Simulation summary

Within r2SCAN+rVV10, a neutral Sr antisite on the Pt site (12-fold site) in PPt₃Sr (Pm) (30-site supercell) is found to have a DOS near EF (about ±0.4 eV) of 0.410 states/eV per atom.